Computed values

With r2SCAN, we obtain for the arsenic interstitial in β-N₄Si₃ (space group P6₃/m) (+2 charge state with 1 unpaired e⁻) (remark: rough, as an atom is too loosely held to be harmonic) a stretching force constant between As and N (the 6 nearest N) of -1.1 eV/Å².